DFT results

Compound	Space group	System	Theory	Remark	Result
MgCdZn₄O₆ (magnesium cadmium zinc oxide)	P3m1	neutral vacancy on the O sublattice (site 3 of 6), 36-atom cell, from the pure elements	DFT (PBEsol)	-	formation energy E_f 3.89 eV
vacancy-ordered double perovskite Cs₂PtBr₆	Fm3̄m	-	PET-OMAD-S (machine-learned potential)	-	ΔEf -1.20 eV atom⁻¹
CrB₄ (chromium boride)	Pnnm	substitutional S impurity at the B site (4-fold site), 12.5% S	r2SCAN meta-GGA	-	density of states within about 0.4 eV of the Fermi energy 0.292 states/eV per atom
Ga₄PbSi (gallium lead silicide)	R3m	substitutional Mg impurity at the Pb site, 1 in 4	AM05	doubtful: it includes the strain energy of another functional's geometry	substitutional energy -0.28 eV
In2NAs	R3m	C substituting for N, under -2% of biaxial strain in the (0001) plane (on the ordered crystal's own axes), 1 in 7	DFT (PBEsol)	-	density of states within about 0.4 eV of the Fermi energy 0.190 states/eV per atom
ordered In₀.₅Al₀.₅P₀.₅As₀.₅	R3m	-	r²SCAN+rVV10	doubtful: it includes the strain energy of another functional's geometry	ΔEf -0.47 eV atom⁻¹
TiNbO4	Cmmm	-	DFT (PBE)	-	lattice parameter along the a axis 6.683 angstrom; b lattice parameter 6.822 angstrom; lattice parameter c 2.987 angstrom; density ρ 4.993 g cm⁻³; average nearest-neighbour interatomic distance 2.005 angstrom; average distance from Nb to its 6 nearest neighbors 2.038 angstrom
GeCS₄	I4̄	substitutional Sb impurity at the Ge site, 1 in 5	HSE06@PBE	-	calculated max. energy gap near EF 1.142 eV; calculated ε(lowest unoccupied) − ε(highest occupied) 0.703 eV; total spin moment ms of the cell 1 μ_B; maximum local spin moment 0.110 μ_B